{"compound": "SrMgSn2O6", "space_group": "R-3", "method": "r2SCAN meta-GGA", "mass density [g cm⁻³]": 5.70, "energy relative to competing phases [meV/atom]": 64, "cohesive energy Ec [eV per atom]": 5.02}